When the surface reaction Ti(N(CH3)2)Cl2(ads) → TiCl2(ads) + N(CH3)2(ads) on Al-terminated γ-TiAl(110) is calculated with RPBE//rev-vdW-DF2 (remark: may include the slab's own magnetism), the energy barrier for the surface reaction from the adsorbed initial state is 0.82 eV.